{"formula": "triclinic Ga11TiIn6Sb18", "sg": "P1, triclinic", "xc": "HSE", "unit-cell parameter a [Å]": 9.924, "cell length b [Å]": 9.926, "c-axis length [Å]": 12.62}